Crystal	Space group	Method	Calculated E_gap [eV]
Al3Li4Os4Ta5	I-42m	DFT (PBE)	0.0
Cl5PbY	C2	r2SCAN+rVV10	4.3